Ti3Cr2Si2C7 (R3m)
functional: r²SCAN+rVV10
remark: doubtful: it includes the strain energy of another functional's geometry
E_form: -0.07 eV per atom

Ti3Pt3GeSi2 (Imm2)
functional: PET-OMat-S (machine-learned potential)
E_form: -0.93 eV per atom

WRuCoPt (Pmmm)
functional: DFT-PBEsol
E_form: -0.13 eV per atom

Mg2HgZn2Se5 (R3m)
functional: DFT-PBEsol
E_form: -0.77 eV per atom

CsRbTlInO4 (P2/m)
functional: DFT-r2SCAN
E_form: -1.38 eV per atom

In2Al4P3As3 (P3m1)
functional: DFT-r2SCAN
E_form: -0.56 eV per atom

WFeCoSi (F-43m)
functional: BEEF-vdW
E_form: -0.09 eV per atom

BaSn2 (Pnma)
functional: DFT-r2SCAN
E_form: -0.65 eV per atom